At the rev-vdW-DF2 level, the CF$_2$ adsorption complex on clean Ni(100) (coverage 1.04 per nm², reacted: split into CF (on Ni) and F (on Ni), 1 C-F bond opened) (remark: the same calculation in r2SCAN+rVV10 missed its lab check; other products may be lower) shows a reactive adsorption energy from the gas (negative if exothermic) of -3.97 eV. At the RPBE-D3//r2SCAN+rVV10 level, CF$_2$ on unpassivated amorphous Al$_2$O$_3$ (coverage 0.90 per nm², reacted: split into CF (on Al and O) and F (on Al), 1 C-F bond opened) (remark: not checked against measurements; one small patch, and a learned potential made the glass; other products may be lower) shows a reactive adsorption energy from the gas (negative if exothermic) of -3.26 eV. According to ωB97M-V//r2SCAN+rVV10, atomic N adsorbed on AlN(10-10), with one NH2 on each top Al and one H on each top N (coverage 1.08 per nm², reacted: N2H2 (with NH2 from the surface, on Al)) (remark: not checked against measurements; other products may be lower) has a reactive adsorption energy from the gas (negative if exothermic) of -2.37 eV. According to ωB97M-V//r2SCAN+rVV10, acetic acid adsorbed on fluorinated bixbyite Y2O3(111), with 9.3 F per nm² (coverage 0.52 per nm², reacted: split into C2H3O2 (on Y) and H (on O), 1 O-H bond opened) (remark: not checked against measurements; one of several forms of this termination; other products may be lower) has a reactive adsorption energy from the gas (negative if exothermic) of -1.76 eV. At the r2SCAN+rVV10 level, N(ads) on bare IrO$_2$(110), atomic adsorption (coverage 0.83 per nm², reacted: NO (with O from the surface, on Ir)) (remark: this method missed its lab check; the thin slab distorts; other products may be lower) shows a reactive adsorption energy from the gas (negative if exothermic) of -4.33 eV. According to rev-vdW-DF2//r2SCAN+rVV10, CF$_2$/InP(100)-(2×2), P dimers with one H apiece (coverage 0.72 per nm², reacted: its C on 2 P, inserted into a surface bond, and in the surface 1 P-P bond opened) (remark: not checked against measurements; other products may be lower) has a reactive adsorption energy from the gas (negative if exothermic) of -2.13 eV. According to HSE06-D3//r2SCAN+rVV10, NH$_2$/GaAs(100)-(2×2), As dimers with one H apiece (coverage 0.78 per nm², reacted: NH3 (with H from the surface, unbound)) (remark: not checked against measurements; other products may be lower) has a reactive adsorption energy from the gas (negative if exothermic) of -2.08 eV. According to rev-vdW-DF2//r2SCAN+rVV10, OH on C(111):H (diamond, one H per topmost C) (coverage 1.14 per nm², reacted: OH2 (with H from the surface, unbound)) (remark: not checked against measurements) has a reactive adsorption energy from the gas (negative if exothermic) of -1.29 eV.